Simulation summary

At the DFT-r2SCAN level, ScAlGe (space group I4/mmm) shows a ρ_calc of 4.48 g cm⁻³, an energy relative to competing phases of 6 meV per atom, an atomization energy per atom of 4.47 eV/atom and a DOS at E_F of 0.39 per eV per atom.

At the DFT-r2SCAN level, La₂CeO₅ (space group R3̄m, rhombohedral) (no spin) shows a K_0 of 140 GPa.

According to DFT-r2SCAN, TlLuS2 (space group R-3m) has a high-frequency dielectric constant ε_∞ of 6.84.

At the r2SCAN+rVV10 level, antiperovskite Sr3SbN (space group Pm-3m) shows a ρ_calc of 4.81 g cm⁻³, an energy relative to competing phases of -105 meV per atom and an atomization energy per atom of 3.85 eV/atom.